DFT results

LAK on r2SCAN geometries predicts that Be-doped GaSb (F-43m, 6.25% of Ga sites substituted, 1.1×10²¹ cm⁻³) (periodic impurity array (q = 0), undoped r2SCAN+rVV10 latt. params., w/o SOC) (remark: the same calculation in HSE06 missed its lab check) has a rise of the absorption edge (undoped host with as many holes in rigid bands) of 0.706 eV, an optical effective mass (undoped host with as many holes in rigid bands) of 0.354 m_e and a unscreened plasma energy (undoped host with as many holes in rigid bands) of 2.07 eV.